LiCaBr₃Cl₂ (space group Pnma), gap: HSE06, wavelength: 589, thickness: 500
functional: r2SCAN with independent particles and HSE06's gap
variation of the optical absorption onset with polarisation: 0.55 eV
absorption coefficient at 589 nm: 0.00 per μm
photovoltaic efficiency limit for an absorber thickness of 500 nm: 5.1 %
electronic contribution to the relative permittivity at the independent-particle level: 4.46

Al₂(CN₂)₃ (space group R-3c)
functional: DD-r2SCANH
calculated E_g: 5.47 eV

Sr₂C₁₂HF (space group P-6m2)
functional: r2SCAN
formation enthalpy: -0.49 eV/atom

Nb₂Si₂P₅ (space group R3m)
functional: r2SCAN+D4
crystallographic density D_x: 3.96 g/cm^3
ΔE vs. competing phases: 47 meV/atom
DOS at the Fermi level: 0.37 per eV per atom